We ran HISS on the neutral point defect V_B in LaIr4B4 (P4_2/n) (36 atoms per supercell) and found that its N(E) within ~0.4 eV of EF is 0.276 states/eV per atom. When Fe2Si (P-3m1) is calculated with OFR2, the N(E) within ~0.4 eV of EF is 0.532 states/eV per atom, the spin polarization around the Fermi energy is 44.23 % and the maximum spin magnetic moment on a single atom is 2.573 μ_B. We ran DFT (PBEsol) on SrGa2Al6 (P4/mmm) and found that its N(E) within ~0.4 eV of EF is 0.412 states/eV per atom. When V3Ir5 (Amm2) is calculated with hybrid DFT (HSE06), the N(E) within ~0.4 eV of EF is 0.559 states/eV per atom. When the point defect W_In in CsCl-type PdIn (1-in-16 replacement) is calculated with DFT (PBEsol), the N(E) within ~0.4 eV of EF is 0.492 states/eV per atom. When the point defect Cd_Pd (9-fold site) in Pd3Te2 (Cmcm) (8.33% Cd-doped) is calculated with r²SCAN+SOC, the N(E) within ~0.4 eV of EF is 0.474 states/eV per atom. When the point defect Nb_Ta in TaB (Cmcm) (12.5% Nb-doped) is calculated with HISS+SOC, the N(E) within ~0.4 eV of EF is 0.160 states/eV per atom. When Fe substituting for Ni in CoNiAl6 (P-6m2) (1 in 4) is calculated with vdW-DF, the N(E) within ~0.4 eV of EF is 0.292 states/eV per atom. When the point defect Pt_Pd in V5Pd (C2/m) (1-in-4 replacement) is calculated with HSEsol, the N(E) within ~0.4 eV of EF is 0.622 states/eV per atom. We ran v2-sregTM on the neutral point defect V_Y in SrMg9Y2 (R-3m) (48 atoms per supercell) and found that its N(E) within ~0.4 eV of EF is 0.793 states/eV per atom. When the point defect Cd_Mg in Mg3RhPd2Ga3 (P-62m) (1-in-9 replacement) is calculated with r²SCAN+SOC, the N(E) within ~0.4 eV of EF is 0.382 states/eV per atom. We ran r²SCAN+SOC on Nb5W3 (Cmmm) and found that its N(E) within ~0.4 eV of EF is 0.910 states/eV per atom. When As substituting for Sn in A15 Mo3Sn (Pm-3n) (25% As) is calculated with r²SCAN+D3(BJ)-ATM, the N(E) within ~0.4 eV of EF is 0.515 states/eV per atom. We ran LAK on Bi substituting for Se (4-fold site) in CuBSe2 (C2/m) (1 in 16) and found that its N(E) within ~0.4 eV of EF is 0.269 states/eV per atom. We ran DFT (r2SCAN) on the neutral point defect Pd_Rh in LaRhPd2Al4 (R-3m) (32 atoms per supercell) and found that its N(E) within ~0.4 eV of EF is 0.454 states/eV per atom. When the neutral point defect V_Sr (13-fold site) in Sr4ZnIn (P4/mmm) (24 atoms per supercell) is calculated with hybrid DFT (HSE06), the N(E) within ~0.4 eV of EF is 0.745 states/eV per atom. When the neutral point defect P_Te in UPTe (I4/mmm) (30 atoms per supercell) is calculated with rVV10, the N(E) within ~0.4 eV of EF is 1.738 states/eV per atom, the spin polarization around the Fermi energy is 63.82 %, the net spin magnetic moment per cell is 15.1 μ_B and the maximum spin magnetic moment on a single atom is 1.405 μ_B. We ran r²SCAN+SOC on PdAuSn (I4mm) and found that its N(E) within ~0.4 eV of EF is 0.354 states/eV per atom. We ran r²SCAN+rVV10 on μ-Ta7Ni6 and found that its N(E) within ~0.4 eV of EF is 0.880 states/eV per atom. We ran HSEsol on the point defect Al_Fe (8-fold site) in Fe5Ge3 (P6_3/mcm) (1-in-20 replacement) and found that its N(E) within ~0.4 eV of EF is 0.328 states/eV per atom, its spin polarization around the Fermi energy is -21.71 %, its net spin magnetic moment per cell is 50.73 μ_B and its maximum spin magnetic moment on a single atom is 3.101 μ_B. We ran DFT (r2SCAN) on the point defect Lu_Pd in TiPd2 (I4/mmm) (1-in-18 replacement) and found that its N(E) within ~0.4 eV of EF is 0.533 states/eV per atom. We ran r²SCAN+SOC on Sr3Pt4Al4 (I-42m) and found that its N(E) within ~0.4 eV of EF is 0.410 states/eV per atom. We ran hybrid DFT (HSE06) on the point defect Hf_Sc in ScNiZn4 (Pmma) (1-in-4 replacement) and found that its N(E) within ~0.4 eV of EF is 0.375 states/eV per atom. When V2MoFe (Fm-3m) is calculated with optB86b-vdW, the N(E) within ~0.4 eV of EF is 0.823 states/eV per atom.